Computed values

We ran LAK on r²SCAN geometries on an O atom (bonded to 2 Ga and 1 Zn; 3.15 Å from the defect) at an O vacancy (charge +2; the missing O was bonded to 1 In and 2 Ga; nearest metals Ga at 1.9 Å, Ga at 2.2 Å, In at 2.7 Å, Ga at 3.2 Å and Zn at 3.5 Å) in low-density non-crystalline InGaZnO$_4$ (mass density 5.24 g/cm³) (remark: such values missed their lab check; a learned potential made the glass) and found that its quadrupole coupling C_Q of ¹⁷O is 3.82 MHz.